DFT results

We ran r²SCAN+rVV10 on Si substituting for P (4-fold site) in Na3Ca3AlP4 (P63mc) (1 in 16) and found that its substitution energy E_sub is 2.81 eV.
When the Hf_Al defect in ZnAl2O4 spinel (Fd-3m, #227) (1 in every 16 substituted) is calculated with HSE06 (remark: doubtful: it includes the strain energy of another functional's geometry), the substitution energy E_sub is 2.81 eV.
We ran BEEF-vdW on As substituting for Si (5-fold site) in Y2NbIr4Si3 (P-4m2) (1 in 12) (remark: doubtful: it includes the strain energy of another functional's geometry) and found that its substitution energy E_sub is 0.95 eV.
When the Ge_In defect in Ti3In (Pm-3m, #221) (1 in every 8 substituted) is calculated with PBEsol, the substitution energy E_sub is -1.04 eV.
We ran r²SCAN on Mg substituting for Zn (site 1 of 5) in HgZn5S4Se2 (P1) (1 in 10) (remark: doubtful: it includes the strain energy of another functional's geometry) and found that its substitution energy E_sub is -1.26 eV.
We ran HSE06 on the Lu_Y defect in YRhPtSi2 (Cmme, #67) (1 in every 6 substituted) (remark: doubtful: it includes the strain energy of another functional's geometry) and found that its substitution energy E_sub is 0.34 eV.
When the F_N defect in TiZrCN (R3m, #160) (1 in every 7 substituted) is calculated with TM (remark: doubtful: it includes the strain energy of another functional's geometry), the substitution energy E_sub is -0.97 eV.
When the Mn_Ni defect in Pd3NiGa4 (R3, #146) (1 in every 4 substituted) is calculated with PET-OMat-S (machine-learned potential), the substitution energy E_sub is 0.78 eV.